First-principles data

(103) BaAg2As2 surface in I4/mmm, tetragonal by r²SCAN => COOH adsorption energy (r2SCAN) -1.05 eV, HCOO adsorption energy (r2SCAN) -1.89 eV, adsorption energy of COOH relative to that of HCOO at the r²SCAN level 0.84 eV
GaTi2VO8 in Pc, monoclinic by r2SCAN+rVV10 => modulus of rigidity 70 GPa, E 190 GPa